crystal & symmetry & functional & enthalpy of mixing ΔH$_{mix}$ from the I$\bar{4}$2d end members Hf$_2$Ni$_2$GaBi and Ti$_2$Ni$_2$GaBi [meV/atom] \\
\hline
monoclinic HfTi$_3$Ni$_4$Ga$_2$Bi$_2$ & #5 & DFT-HSE06 & 8.249 \\